First-principles data

Hf2TaNbGe2 (space group Immm, no. 71) | DFT (r2SCAN) | calculated energy band gap: 0.0 eV
GaNbF6 (space group P312, no. 149) | DFT (r2SCAN) | energy above the convex hull: 75 meV atom⁻¹ | cohesive energy: 4.75 eV per atom | density: 3.25 g/cm³